Relaxed structures from a DFT study of Mo((CH3)3CN)2Cl2 adsorbed on Mo(110) precovered with 9.1 O per nm²

They can include metastable forms and reference structures, such as a clean host or a free molecule. Learned potentials proposed many of the starting structures, and made any amorphous part.

A slab (C8Cl2H18Mo101N2O16), relaxed in rev-vdW-DF2 with the first 50 atoms held:
147
Lattice="13.6343 0 0 -4.5448 12.8545 0 0 0 25" pbc="T T F"
Mo 0 0 6
Mo 2.727 0 6
Mo 5.454 0 6
Mo 8.181 0 6
Mo 10.907 0 6
Mo -0.909 2.571 6
Mo 1.818 2.571 6
Mo 4.545 2.571 6
Mo 7.272 2.571 6
Mo 9.998 2.571 6
Mo -1.818 5.142 6
Mo 0.909 5.142 6
Mo 3.636 5.142 6
Mo 6.363 5.142 6
Mo 9.089 5.142 6
Mo -2.727 7.713 6
Mo 0 7.713 6
Mo 2.727 7.713 6
Mo 5.454 7.713 6
Mo 8.181 7.713 6
Mo -3.636 10.284 6
Mo -0.909 10.284 6
Mo 1.818 10.284 6
Mo 4.545 10.284 6
Mo 7.272 10.284 6
Mo 0.909 1.286 8.226
Mo 3.636 1.286 8.226
Mo 6.363 1.286 8.226
Mo 9.089 1.286 8.226
Mo 11.816 1.286 8.226
Mo 0 3.856 8.226
Mo 2.727 3.856 8.226
Mo 5.454 3.856 8.226
Mo 8.181 3.856 8.226
Mo 10.907 3.856 8.226
Mo -0.909 6.427 8.226
Mo 1.818 6.427 8.226
Mo 4.545 6.427 8.226
Mo 7.272 6.427 8.226
Mo 9.999 6.427 8.226
Mo -1.818 8.998 8.226
Mo 0.909 8.998 8.226
Mo 3.636 8.998 8.226
Mo 6.363 8.998 8.226
Mo 9.089 8.998 8.226
Mo -2.727 11.569 8.226
Mo 0 11.569 8.226
Mo 2.727 11.569 8.226
Mo 5.454 11.569 8.226
Mo 8.181 11.569 8.226
Mo -0.011 0.04 10.438
Mo 6.429 5.091 10.428
Mo 9.104 5.164 10.435
Mo 1.807 10.204 10.418
Mo -3.632 10.287 10.43
Mo 4.559 10.263 10.436
Mo 0.924 12.778 10.45
Mo 3.666 12.843 10.438
Mo 10.892 0.039 10.51
Mo 4.582 2.507 10.464
Mo 7.322 2.536 10.454
Mo -0.907 2.579 10.455
Mo 1.843 2.558 10.458
Mo 10.018 2.578 10.484
Mo 0.931 5.12 10.472
Mo 3.707 5.096 10.472
Mo 11.81 5.141 10.462
Mo -2.728 7.727 10.472
Mo -0.002 7.689 10.457
Mo 2.774 7.652 10.465
Mo 5.524 7.683 10.464
Mo 8.181 7.753 10.453
Mo -0.931 10.257 10.463
Mo 7.241 10.317 10.489
Mo -1.822 12.835 10.473
Mo 8.206 11.665 12.529
Mo 6.484 0.904 12.649
Mo 0.119 3.89 12.631
Mo 4.777 6.149 12.615
Mo 10.074 6.53 12.635
Mo 3.719 8.766 12.597
Mo 2.664 11.203 12.599
Mo 3.756 1.162 12.716
Mo 0.938 1.324 12.709
Mo 5.623 3.468 12.667
Mo 2.896 3.764 12.716
Mo 10.969 3.982 12.654
Mo 8.204 4.066 12.671
Mo 1.957 6.309 12.72
Mo -0.796 6.445 12.702
Mo 7.395 6.642 12.704
Mo 0.96 8.831 12.7
Mo -1.786 9.019 12.74
Mo 9.095 9.111 12.725
Mo 0.036 11.429 12.718
Mo -2.697 11.606 12.695
Mo 5.26 11.598 12.669
Mo 9.13 1.455 12.77
Mo 6.299 9.195 12.788
Mo 11.757 1.406 12.862
O 7.293 2.53 13.7
O 6.422 5.149 13.662
O 3.575 12.683 13.67
O 1.421 2.995 13.849
O 11.358 5.558 13.844
O 5.049 0.196 13.918
O 2.286 0.374 13.865
O 4.193 2.784 13.914
O 3.365 5.408 13.863
O 0.49 5.466 13.884
O 2.397 7.95 13.864
O -0.468 8.056 13.936
O 10.384 8.098 13.873
O 7.669 8.174 13.908
O 1.342 10.462 13.916
O -1.425 10.649 13.918
N 5.862 10.492 14.501
N 10.359 1.15 14.559
Mo 6.876 12.231 14.628
Cl 9.099 10.817 14.778
Cl -0.38 1.15 14.902
H 9.04 3.645 14.975
H 10.831 3.8 15.238
H 5.024 7.917 15.221
H 3.21 9.659 15.283
H 7.857 1.466 15.649
C 9.89 3.383 15.632
H 3.573 11.349 15.71
C 10.007 1.877 15.85
C 5.298 10.001 15.822
C 3.804 10.303 15.944
H 6.594 8.244 16.01
C 5.527 8.499 16.012
C 8.667 1.333 16.374
H 8.739 0.265 16.617
H 9.696 3.898 16.587
H 11.959 2.311 16.785
H 7.147 10.547 16.882
C 6.063 10.74 16.933
H 5.861 11.826 16.907
C 11.062 1.708 16.968
H 5.085 8.188 16.971
H 3.466 10.089 16.971
H 11.379 0.664 17.114
H 8.394 1.87 17.295
H 10.618 2.041 17.918
H 5.721 10.406 17.924

A slab (C8Cl2H18Mo101N2O16), relaxed in rev-vdW-DF2 with the first 50 atoms held:
147
Lattice="13.6343 0 0 -4.5448 12.8545 0 0 0 25" pbc="T T F"
Mo 0 0 6
Mo 2.727 0 6
Mo 5.454 0 6
Mo 8.181 0 6
Mo 10.907 0 6
Mo -0.909 2.571 6
Mo 1.818 2.571 6
Mo 4.545 2.571 6
Mo 7.272 2.571 6
Mo 9.998 2.571 6
Mo -1.818 5.142 6
Mo 0.909 5.142 6
Mo 3.636 5.142 6
Mo 6.363 5.142 6
Mo 9.089 5.142 6
Mo -2.727 7.713 6
Mo 0 7.713 6
Mo 2.727 7.713 6
Mo 5.454 7.713 6
Mo 8.181 7.713 6
Mo -3.636 10.284 6
Mo -0.909 10.284 6
Mo 1.818 10.284 6
Mo 4.545 10.284 6
Mo 7.272 10.284 6
Mo 0.909 1.286 8.226
Mo 3.636 1.286 8.226
Mo 6.363 1.286 8.226
Mo 9.089 1.286 8.226
Mo 11.816 1.286 8.226
Mo 0 3.856 8.226
Mo 2.727 3.856 8.226
Mo 5.454 3.856 8.226
Mo 8.181 3.856 8.226
Mo 10.907 3.856 8.226
Mo -0.909 6.427 8.226
Mo 1.818 6.427 8.226
Mo 4.545 6.427 8.226
Mo 7.272 6.427 8.226
Mo 9.999 6.427 8.226
Mo -1.818 8.998 8.226
Mo 0.909 8.998 8.226
Mo 3.636 8.998 8.226
Mo 6.363 8.998 8.226
Mo 9.089 8.998 8.226
Mo -2.727 11.569 8.226
Mo 0 11.569 8.226
Mo 2.727 11.569 8.226
Mo 5.454 11.569 8.226
Mo 8.181 11.569 8.226
Mo -0.885 2.58 10.421
Mo 1.837 2.565 10.438
Mo 0.915 5.159 10.443
Mo 2.732 7.709 10.444
Mo 5.476 7.68 10.427
Mo -3.622 10.276 10.426
Mo 4.536 10.266 10.409
Mo 10.921 0.004 10.493
Mo 13.618 0.021 10.473
Mo 4.587 2.539 10.46
Mo 7.334 2.524 10.473
Mo 10.06 2.53 10.47
Mo -1.796 5.131 10.476
Mo 3.653 5.129 10.469
Mo 6.413 5.105 10.479
Mo 9.128 5.119 10.464
Mo -2.717 7.713 10.461
Mo -0.008 7.716 10.463
Mo 8.208 7.708 10.459
Mo -0.909 10.276 10.466
Mo 1.82 10.267 10.462
Mo 7.249 10.291 10.453
Mo -1.802 12.832 10.456
Mo 0.944 12.825 10.481
Mo 3.686 12.807 10.488
Mo 0.979 1.321 12.551
Mo 2.856 3.845 12.637
Mo 11.039 3.855 12.636
Mo 4.6 6.304 12.647
Mo 3.659 8.842 12.563
Mo 6.327 8.904 12.561
Mo 9.056 8.977 12.637
Mo 8.217 11.561 12.639
Mo 6.51 1.191 12.71
Mo 3.709 1.295 12.712
Mo 8.363 3.731 12.68
Mo 5.601 3.758 12.706
Mo 0.165 3.871 12.667
Mo 7.287 6.345 12.703
Mo -0.819 6.434 12.714
Mo 1.864 6.382 12.707
Mo 10.053 6.385 12.695
Mo 0.943 8.938 12.704
Mo -1.835 9.015 12.726
Mo 0.08 11.522 12.694
Mo 2.814 11.457 12.723
Mo -2.715 11.606 12.652
Mo 11.892 1.374 12.795
Mo 5.476 11.295 12.779
Mo 9.283 1.194 12.868
O 2.241 0.395 13.8
O 11.411 5.437 13.848
O 7.612 8.076 13.811
O 7.819 0.194 13.915
O 5.039 0.334 13.863
O 6.93 2.849 13.877
O 4.101 2.924 13.882
O 0.491 5.438 13.912
O 3.206 5.444 13.864
O 5.892 5.445 13.891
O 8.645 5.399 13.851
O 2.347 8.026 13.862
O -0.494 8.063 13.907
O 10.349 8.085 13.854
O 1.388 10.576 13.883
O -1.436 10.687 13.857
N 10.519 1.34 14.617
Cl -0.025 2.234 14.63
N 5.428 11.035 14.784
Mo 6.765 12.393 14.768
H 4.905 8.386 14.963
Cl 8.912 11.397 15.117
H 9.716 4.009 15.26
H 2.901 9.878 15.431
H 11.468 3.808 15.596
H 8.101 2.147 15.748
H 6.431 8.679 15.843
C 10.455 3.523 15.909
C 5.342 8.827 15.879
C 10.273 2.016 15.958
C 4.967 10.306 16.003
H 3.137 11.502 16.121
C 3.454 10.452 16.183
H 8.662 0.605 16.42
C 8.846 1.688 16.412
H 4.928 8.263 16.729
H 12.31 1.802 16.781
H 10.3 3.938 16.919
C 11.287 1.463 16.985
H 11.289 0.359 17.052
H 6.769 10.884 17.137
H 3.168 10.056 17.17
C 5.671 10.869 17.251
H 8.687 2.082 17.427
H 5.301 11.871 17.504
H 11.011 1.808 17.993
H 5.454 10.217 18.11

A slab (C8Cl2H18Mo101N2O16), relaxed in rev-vdW-DF2 with the first 50 atoms held:
147
Lattice="13.6343 0 0 -4.5448 12.8545 0 0 0 25" pbc="T T F"
Mo 0 0 6
Mo 2.727 0 6
Mo 5.454 0 6
Mo 8.181 0 6
Mo 10.907 0 6
Mo -0.909 2.571 6
Mo 1.818 2.571 6
Mo 4.545 2.571 6
Mo 7.272 2.571 6
Mo 9.998 2.571 6
Mo -1.818 5.142 6
Mo 0.909 5.142 6
Mo 3.636 5.142 6
Mo 6.363 5.142 6
Mo 9.089 5.142 6
Mo -2.727 7.713 6
Mo 0 7.713 6
Mo 2.727 7.713 6
Mo 5.454 7.713 6
Mo 8.181 7.713 6
Mo -3.636 10.284 6
Mo -0.909 10.284 6
Mo 1.818 10.284 6
Mo 4.545 10.284 6
Mo 7.272 10.284 6
Mo 0.909 1.286 8.226
Mo 3.636 1.286 8.226
Mo 6.363 1.286 8.226
Mo 9.089 1.286 8.226
Mo 11.816 1.286 8.226
Mo 0 3.856 8.226
Mo 2.727 3.856 8.226
Mo 5.454 3.856 8.226
Mo 8.181 3.856 8.226
Mo 10.907 3.856 8.226
Mo -0.909 6.427 8.226
Mo 1.818 6.427 8.226
Mo 4.545 6.427 8.226
Mo 7.272 6.427 8.226
Mo 9.999 6.427 8.226
Mo -1.818 8.998 8.226
Mo 0.909 8.998 8.226
Mo 3.636 8.998 8.226
Mo 6.363 8.998 8.226
Mo 9.089 8.998 8.226
Mo -2.727 11.569 8.226
Mo 0 11.569 8.226
Mo 2.727 11.569 8.226
Mo 5.454 11.569 8.226
Mo 8.181 11.569 8.226
Mo 13.624 0.021 10.439
Mo 1.848 2.574 10.426
Mo 2.725 7.706 10.449
Mo 5.477 7.686 10.423
Mo 8.204 7.702 10.448
Mo -3.615 10.277 10.442
Mo 4.531 10.264 10.41
Mo 10.927 0.013 10.495
Mo 4.584 2.539 10.468
Mo 7.345 2.518 10.472
Mo 10.075 2.527 10.483
Mo -0.864 2.568 10.451
Mo -1.814 5.136 10.466
Mo 0.92 5.148 10.463
Mo 3.67 5.139 10.452
Mo 6.414 5.096 10.468
Mo 9.123 5.116 10.462
Mo -2.728 7.718 10.469
Mo -0.015 7.719 10.464
Mo -0.906 10.276 10.456
Mo 1.815 10.266 10.465
Mo 7.249 10.287 10.46
Mo -1.809 12.843 10.458
Mo 0.957 12.815 10.475
Mo 3.691 12.804 10.48
Mo 6.306 8.892 12.549
Mo 3.779 1.285 12.636
Mo 0.146 3.895 12.63
Mo 4.592 6.284 12.627
Mo 3.651 8.841 12.579
Mo 8.195 11.548 12.554
Mo -2.723 11.609 12.565
Mo 6.567 1.197 12.707
Mo 1.042 1.324 12.68
Mo 8.372 3.717 12.682
Mo 2.85 3.825 12.683
Mo 5.606 3.76 12.698
Mo 11.081 3.828 12.666
Mo 7.286 6.341 12.7
Mo -0.843 6.444 12.699
Mo 1.88 6.382 12.707
Mo 10.049 6.386 12.693
Mo 0.928 8.947 12.701
Mo -1.858 8.994 12.729
Mo 9.028 8.962 12.689
Mo 2.795 11.444 12.711
Mo 0.005 11.559 12.721
Mo 11.943 1.351 12.81
Mo 5.452 11.289 12.803
Mo 9.321 1.173 12.895
O 5.036 0.349 13.847
O 8.643 5.381 13.842
O 11.396 5.45 13.847
O 7.569 8.03 13.819
O -1.507 10.717 13.843
O 7.833 0.18 13.916
O 6.944 2.849 13.88
O 4.153 2.873 13.863
O 1.444 2.975 13.851
O 5.895 5.437 13.876
O 0.45 5.464 13.883
O 3.224 5.465 13.878
O 2.325 8.037 13.865
O -0.504 8.079 13.903
O 10.344 8.054 13.877
O 1.355 10.599 13.871
N 10.494 1.319 14.642
Mo 6.848 12.403 14.72
N 5.492 11.024 14.793
Cl -0.124 0.984 14.894
H 4.905 8.371 14.945
Cl 8.756 10.69 14.889
H 9.758 4.009 15.227
H 2.946 9.917 15.403
H 11.511 3.727 15.539
H 8.079 2.161 15.695
H 6.432 8.611 15.838
C 10.486 3.51 15.878
C 5.35 8.794 15.868
C 10.249 2.014 15.968
C 5.021 10.284 15.995
H 3.221 11.527 16.112
C 3.508 10.468 16.166
C 8.803 1.731 16.398
H 8.61 0.651 16.466
H 4.91 8.24 16.71
H 12.222 1.897 16.943
H 10.373 3.967 16.875
H 11.308 0.368 17.04
C 11.218 1.47 17.042
H 3.204 10.069 17.146
H 6.827 10.834 17.128
C 5.73 10.824 17.249
H 8.627 2.182 17.387
H 5.37 11.829 17.507
H 10.83 1.729 18.039
H 5.51 10.169 18.104

A slab (C8Cl2H18Mo101N2O16), relaxed in rev-vdW-DF2 with the first 50 atoms held:
147
Lattice="13.6343 0 0 -4.5448 12.8545 0 0 0 25" pbc="T T F"
Mo 0 0 6
Mo 2.727 0 6
Mo 5.454 0 6
Mo 8.181 0 6
Mo 10.907 0 6
Mo -0.909 2.571 6
Mo 1.818 2.571 6
Mo 4.545 2.571 6
Mo 7.272 2.571 6
Mo 9.998 2.571 6
Mo -1.818 5.142 6
Mo 0.909 5.142 6
Mo 3.636 5.142 6
Mo 6.363 5.142 6
Mo 9.089 5.142 6
Mo -2.727 7.713 6
Mo 0 7.713 6
Mo 2.727 7.713 6
Mo 5.454 7.713 6
Mo 8.181 7.713 6
Mo -3.636 10.284 6
Mo -0.909 10.284 6
Mo 1.818 10.284 6
Mo 4.545 10.284 6
Mo 7.272 10.284 6
Mo 0.909 1.286 8.226
Mo 3.636 1.286 8.226
Mo 6.363 1.286 8.226
Mo 9.089 1.286 8.226
Mo 11.816 1.286 8.226
Mo 0 3.856 8.226
Mo 2.727 3.856 8.226
Mo 5.454 3.856 8.226
Mo 8.181 3.856 8.226
Mo 10.907 3.856 8.226
Mo -0.909 6.427 8.226
Mo 1.818 6.427 8.226
Mo 4.545 6.427 8.226
Mo 7.272 6.427 8.226
Mo 9.999 6.427 8.226
Mo -1.818 8.998 8.226
Mo 0.909 8.998 8.226
Mo 3.636 8.998 8.226
Mo 6.363 8.998 8.226
Mo 9.089 8.998 8.226
Mo -2.727 11.569 8.226
Mo 0 11.569 8.226
Mo 2.727 11.569 8.226
Mo 5.454 11.569 8.226
Mo 8.181 11.569 8.226
Mo 8.166 0.011 10.408
Mo -0.879 2.552 10.425
Mo 10.021 2.578 10.407
Mo 2.756 7.69 10.425
Mo 1.818 10.259 10.408
Mo 10.902 0.008 10.468
Mo 1.875 2.527 10.473
Mo 4.571 2.554 10.47
Mo 7.318 2.555 10.463
Mo -1.815 5.138 10.452
Mo 0.93 5.127 10.461
Mo 3.698 5.104 10.474
Mo 6.397 5.119 10.496
Mo 9.103 5.137 10.468
Mo -2.728 7.713 10.462
Mo 0.004 7.71 10.451
Mo 5.491 7.694 10.454
Mo 8.188 7.712 10.479
Mo -3.632 10.277 10.478
Mo -0.9 10.272 10.468
Mo 4.534 10.287 10.469
Mo 7.287 10.273 10.464
Mo -4.514 12.826 10.451
Mo -1.784 12.83 10.495
Mo 0.939 12.817 10.462
Mo 6.533 1.162 12.572
Mo 11.877 1.339 12.556
Mo 0.127 3.836 12.629
Mo 11.081 3.839 12.611
Mo 1.879 6.312 12.628
Mo 0.981 8.837 12.607
Mo 3.608 8.923 12.559
Mo 5.424 11.592 12.562
Mo 0.974 1.254 12.702
Mo 2.865 3.76 12.697
Mo 8.369 3.819 12.667
Mo -0.845 6.379 12.703
Mo 4.597 6.383 12.709
Mo 7.353 6.397 12.72
Mo 10.086 6.403 12.723
Mo -1.768 8.923 12.722
Mo 6.361 9.001 12.709
Mo 9.132 8.968 12.724
Mo 0.094 11.405 12.667
Mo -2.671 11.502 12.718
Mo 8.177 11.569 12.707
Mo 3.765 1.178 12.803
Mo 9.264 1.318 12.787
Mo 5.601 3.772 12.803
Mo 2.748 11.39 12.79
O 13.091 0.437 13.827
O 0.499 5.432 13.849
O 4.862 8.089 13.84
O 6.645 10.727 13.847
O 2.261 0.298 13.896
O 1.366 2.907 13.864
O 4.132 2.865 13.915
O 8.703 5.421 13.884
O 11.424 5.381 13.873
O 3.168 5.458 13.866
O 5.928 5.481 13.899
O -0.361 8 13.87
O 10.459 8.029 13.919
O 7.674 8.073 13.893
O -1.301 10.554 13.884
O 9.49 10.643 13.892
Mo 7.672 0.352 14.716
Cl 5.023 0.183 14.796
N 9.465 1.089 14.79
Cl 6.971 2.91 14.797
N 2.989 11.268 14.793
H 2.498 8.529 14.95
H 11.695 2.709 15.014
H 1.017 9.451 15.405
H 12.02 0.278 15.634
H 10.24 3.603 15.577
C 2.034 9.173 15.721
H 4.849 9.507 15.665
C 10.94 2.789 15.821
C 10.215 1.459 16.018
C 2.881 10.411 16.001
C 11.219 0.354 16.377
H 6.179 12.232 16.445
C 4.287 10.004 16.465
H 1.945 8.55 16.625
H 11.491 3.069 16.733
H 4.853 10.883 16.798
H 1.132 11.407 16.885
H 8.502 2.434 17
C 2.185 11.206 17.125
C 9.21 1.612 17.176
H 8.653 0.674 17.337
H 4.207 9.306 17.311
H 2.694 12.164 17.32
H 11.678 0.582 17.351
H 9.746 1.821 18.113
H 2.22 10.63 18.061

A slab (C8Cl2H18Mo101N2O16), relaxed in rev-vdW-DF2 with the first 50 atoms held:
147
Lattice="13.6343 0 0 -4.5448 12.8545 0 0 0 25" pbc="T T F"
Mo 0 0 6
Mo 2.727 0 6
Mo 5.454 0 6
Mo 8.181 0 6
Mo 10.907 0 6
Mo -0.909 2.571 6
Mo 1.818 2.571 6
Mo 4.545 2.571 6
Mo 7.272 2.571 6
Mo 9.998 2.571 6
Mo -1.818 5.142 6
Mo 0.909 5.142 6
Mo 3.636 5.142 6
Mo 6.363 5.142 6
Mo 9.089 5.142 6
Mo -2.727 7.713 6
Mo 0 7.713 6
Mo 2.727 7.713 6
Mo 5.454 7.713 6
Mo 8.181 7.713 6
Mo -3.636 10.284 6
Mo -0.909 10.284 6
Mo 1.818 10.284 6
Mo 4.545 10.284 6
Mo 7.272 10.284 6
Mo 0.909 1.286 8.226
Mo 3.636 1.286 8.226
Mo 6.363 1.286 8.226
Mo 9.089 1.286 8.226
Mo 11.816 1.286 8.226
Mo 0 3.856 8.226
Mo 2.727 3.856 8.226
Mo 5.454 3.856 8.226
Mo 8.181 3.856 8.226
Mo 10.907 3.856 8.226
Mo -0.909 6.427 8.226
Mo 1.818 6.427 8.226
Mo 4.545 6.427 8.226
Mo 7.272 6.427 8.226
Mo 9.999 6.427 8.226
Mo -1.818 8.998 8.226
Mo 0.909 8.998 8.226
Mo 3.636 8.998 8.226
Mo 6.363 8.998 8.226
Mo 9.089 8.998 8.226
Mo -2.727 11.569 8.226
Mo 0 11.569 8.226
Mo 2.727 11.569 8.226
Mo 5.454 11.569 8.226
Mo 8.181 11.569 8.226
Mo 8.165 0.02 10.409
Mo 4.579 2.551 10.43
Mo 10.024 2.573 10.429
Mo 2.76 7.692 10.426
Mo 5.482 7.7 10.449
Mo 1.823 10.259 10.408
Mo 10.894 0.002 10.459
Mo -0.888 2.549 10.457
Mo 1.878 2.531 10.472
Mo 7.321 2.562 10.457
Mo -1.804 5.138 10.464
Mo 0.948 5.115 10.469
Mo 3.694 5.101 10.461
Mo 6.394 5.121 10.495
Mo 9.096 5.147 10.463
Mo -2.723 7.712 10.462
Mo 0.016 7.699 10.459
Mo 8.183 7.72 10.474
Mo -3.633 10.277 10.472
Mo -0.89 10.268 10.475
Mo 4.53 10.293 10.474
Mo 7.278 10.279 10.459
Mo -4.523 12.83 10.459
Mo -1.776 12.828 10.497
Mo 0.942 12.817 10.459
Mo 6.489 1.223 12.57
Mo 11.897 1.353 12.644
Mo 11.034 3.881 12.631
Mo 1.892 6.262 12.62
Mo 0.981 8.816 12.617
Mo 3.607 8.942 12.564
Mo 5.429 11.614 12.561
Mo 1.028 1.204 12.688
Mo 3.759 1.17 12.738
Mo 2.949 3.679 12.709
Mo 0.15 3.778 12.695
Mo 5.566 3.81 12.707
Mo 8.391 3.857 12.671
Mo -0.819 6.346 12.709
Mo 4.587 6.411 12.704
Mo 7.358 6.449 12.714
Mo 10.082 6.425 12.723
Mo -1.764 8.899 12.727
Mo 6.356 9.02 12.706
Mo 9.134 8.98 12.716
Mo 0.088 11.367 12.653
Mo -2.684 11.452 12.716
Mo 8.179 11.599 12.716
Mo 9.228 1.32 12.81
Mo 2.733 11.427 12.782
O 3.215 5.377 13.844
O 5.927 5.477 13.847
O 4.866 8.102 13.842
O 6.65 10.746 13.843
O 2.313 0.253 13.866
O 13.162 0.397 13.851
O 1.494 2.846 13.872
O 12.314 2.95 13.854
O 0.535 5.418 13.868
O 8.679 5.454 13.886
O 11.393 5.458 13.894
O -0.369 7.983 13.878
O 7.669 8.099 13.897
O 10.453 8.051 13.924
O -1.292 10.537 13.883
O 9.489 10.642 13.902
Mo 7.562 0.396 14.716
Cl 4.949 0.318 14.829
N 9.323 1.204 14.822
Cl 6.781 2.942 14.754
N 2.926 11.307 14.785
H 2.64 8.541 14.892
H 1.091 9.32 15.393
H 10.815 3.494 15.452
H 12.045 1.312 15.668
C 2.135 9.128 15.684
H 4.855 9.564 15.68
C 2.871 10.433 15.982
C 9.927 1.607 16.122
H 9.146 3.659 16.067
H 6.644 12.674 16.135
C 10.1 3.13 16.197
C 11.273 0.901 16.326
C 4.309 10.136 16.44
H 2.12 8.478 16.572
H 4.866 11.064 16.631
H 1.023 11.266 16.808
H 7.948 1.584 17.1
C 2.076 11.145 17.096
C 8.966 1.171 17.242
H 10.503 3.393 17.188
H 8.922 0.077 17.327
H 2.489 12.134 17.338
H 11.605 1.045 17.365
H 4.289 9.544 17.367
H 2.112 10.544 18.017
H 9.317 1.557 18.211

A slab (C8Cl2H18Mo101N2O16), relaxed in rev-vdW-DF2 with the first 50 atoms held:
147
Lattice="13.6343 0 0 -4.5448 12.8545 0 0 0 27.5" pbc="T T F"
Mo 0 0 6
Mo 2.727 0 6
Mo 5.454 0 6
Mo 8.181 0 6
Mo 10.907 0 6
Mo -0.909 2.571 6
Mo 1.818 2.571 6
Mo 4.545 2.571 6
Mo 7.272 2.571 6
Mo 9.998 2.571 6
Mo -1.818 5.142 6
Mo 0.909 5.142 6
Mo 3.636 5.142 6
Mo 6.363 5.142 6
Mo 9.089 5.142 6
Mo -2.727 7.713 6
Mo 0 7.713 6
Mo 2.727 7.713 6
Mo 5.454 7.713 6
Mo 8.181 7.713 6
Mo -3.636 10.284 6
Mo -0.909 10.284 6
Mo 1.818 10.284 6
Mo 4.545 10.284 6
Mo 7.272 10.284 6
Mo 0.909 1.286 8.226
Mo 3.636 1.286 8.226
Mo 6.363 1.286 8.226
Mo 9.089 1.286 8.226
Mo 11.816 1.286 8.226
Mo 0 3.856 8.226
Mo 2.727 3.856 8.226
Mo 5.454 3.856 8.226
Mo 8.181 3.856 8.226
Mo 10.907 3.856 8.226
Mo -0.909 6.427 8.226
Mo 1.818 6.427 8.226
Mo 4.545 6.427 8.226
Mo 7.272 6.427 8.226
Mo 9.999 6.427 8.226
Mo -1.818 8.998 8.226
Mo 0.909 8.998 8.226
Mo 3.636 8.998 8.226
Mo 6.363 8.998 8.226
Mo 9.089 8.998 8.226
Mo -2.727 11.569 8.226
Mo 0 11.569 8.226
Mo 2.727 11.569 8.226
Mo 5.454 11.569 8.226
Mo 8.181 11.569 8.226
Mo 8.168 0.01 10.446
Mo 1.823 2.568 10.422
Mo 7.26 2.569 10.437
Mo 0.89 5.156 10.447
Mo -2.709 7.713 10.444
Mo -0.912 10.266 10.406
Mo 1.814 10.253 10.431
Mo 9.977 10.308 10.423
Mo -1.811 12.834 10.431
Mo 0.002 0.015 10.479
Mo 10.9 0.019 10.491
Mo 4.543 2.544 10.482
Mo -0.892 2.582 10.477
Mo 10.003 2.593 10.461
Mo -1.795 5.142 10.459
Mo 3.623 5.132 10.506
Mo 6.358 5.156 10.482
Mo 9.087 5.162 10.487
Mo -0.012 7.719 10.45
Mo 2.703 7.709 10.482
Mo 5.44 7.72 10.465
Mo 8.197 7.737 10.463
Mo 4.532 10.281 10.469
Mo 7.241 10.314 10.495
Mo 0.905 12.825 10.486
Mo -1.878 9.015 12.535
Mo 8.156 3.903 12.647
Mo 1.804 6.425 12.643
Mo 9.962 6.425 12.649
Mo 6.295 9.049 12.645
Mo -2.663 11.513 12.576
Mo 2.713 11.488 12.582
Mo 0.007 11.603 12.633
Mo 0.963 1.222 12.651
Mo 3.645 1.336 12.664
Mo 6.47 1.305 12.692
Mo 11.774 1.285 12.717
Mo 9.089 1.473 12.677
Mo 5.528 3.747 12.694
Mo 0.033 3.788 12.659
Mo 2.682 3.88 12.675
Mo 10.886 3.879 12.705
Mo 4.565 6.421 12.663
Mo 0.835 9.043 12.65
Mo 9.079 8.958 12.659
Mo 8.193 11.54 12.747
Mo 5.397 11.745 12.713
Mo -0.95 6.378 12.779
Mo 7.186 6.552 12.775
Mo 3.568 8.998 12.815
O 8.076 0.039 13.749
O 5.043 0.337 13.81
O -0.327 2.161 13.844
O 4.06 2.938 13.848
O 9.48 4.811 13.847
O 5.936 5.41 13.846
O 3.138 5.522 13.819
O -0.604 8.09 13.803
O 7.755 9.869 13.849
O 4.963 10.013 13.836
O -3.925 12.407 13.826
O 10.468 2.251 13.927
O -1.28 4.754 13.888
O 8.639 7.362 13.87
O 2.154 8.063 13.856
O 6.853 12.496 13.917
H -1.95 10.39 15.022
H 0.563 10.111 15.479
H 2.333 1.329 15.704
H 1.436 2.874 15.711
H -1.896 12.047 15.717
C -2.038 10.985 15.959
H 0.603 11.782 16.139
C 2.018 2.176 16.334
H -3.056 10.843 16.349
H 0.265 0.028 16.391
H 12.923 1.514 16.399
H -1.097 8.412 16.416
C 0.437 10.724 16.39
H 2.92 2.691 16.695
C -0.057 0.875 17.011
C -0.977 10.512 16.96
H 1.2 10.411 17.117
C -1.2 9.033 17.319
C 1.148 1.692 17.504
H 0.043 3.551 17.701
H -2.205 8.888 17.739
H 13 0.493 17.865
H -0.461 8.704 18.062
N -1.076 11.292 18.167
C 0.668 2.9 18.33
N 1.962 0.875 18.375
H 1.525 3.48 18.701
H 0.073 2.564 19.19
Mo -1.546 12.619 19.209
Cl 4.916 0.921 19.7
Cl -2.766 11.729 20.931
